| Compound | Symmetry | Theory | Bulk modulus B [GPa] |
|---|---|---|---|
| tetragonal ScZn2Ga | P4/mmm, No. 123 | PET-OMat-S (machine-learned potential) | 75 |
| Hf2TaTi3N6 | R32 | PBEsol | 294 |
| trigonal HfNbInC | P-3m1, No. 164 | PBEsol | 156 |
| cubic Zr2MoRu | Fm-3m, No. 225 | PET-OMAD-S (machine-learned potential) | 157 |
| orthorhombic LaYBi2O4Se2 | Amm2, No. 38 | PBEsol | 81 |
| trigonal ScAgS2 | P-3m1, No. 164 | BEEF-vdW | 65 |
| orthorhombic SrEuIr4Ge4 | Cmmm, No. 65 | MACE-MPA-0 (machine-learned potential) | 92 |
| rhombohedral CsMgZnBO3Br2 | R3, No. 146 | PBEsol | 34 |
| BaMgTe2 | R-3m | PET-OMAD-S (machine-learned potential) | 38 |
| rhombohedral ZnAlPSe | R3m, No. 160 | PBEsol | 76 |
| ReRh2 | Immm | PET-OMat-S (machine-learned potential) | 285 |
| Nb4WMo3 | P4/mmm | PBEsol | 237 |
| cubic Ti3Ga | Pm-3n, No. 223 | r2SCAN | 124 |
| monoclinic TaV3CN | Cm, No. 8 | PBEsol | 246 |
| triclinic Ag4TeS7 | P1, No. 1 | PBEsol | 32 |
| cubic MoIr3 | Pm-3m, No. 221 | PBEsol | 371 |